DFT results

In3Ga3PSb5 (#25) / HSE06 / DOS near EF (about ±0.4 eV) 0.320 states/eV per atom
BaIrRhO6 (P-31c) / PBEsol / DOS near EF (about ±0.4 eV) 0.638 states/eV per atom / energy difference ΔE with respect to the P312 ordered configuration -0.271 meV per atom